Computed values

| crystal | symmetry | system | method | result |
|---|---|---|---|---|
| BaGaAsO | P63mc | for T = 600 K | r2SCAN meta-GGA | lattice thermal conductivity 3.0 W/(m K); isotopically pure lattice thermal conductivity 3.0 W/(m K); lattice thermal conductivity in 100 nm grains 2.3 W/(m K); lattice thermal diffusivity 1.7 mm²/s; isochoric heat capacity 1.75 MJ/(m³ K); heat capacity weighted anharmonic linewidth percent of frequency 2.8 |
| SmMnSbO | P4/nmm | for T = 600 K | r2SCAN meta-GGA | lattice thermal conductivity (a) 3.5 W/(m K); lattice thermal conductivity (b) 3.5 W/(m K); lattice thermal conductivity (c) 1.4 W/(m K) |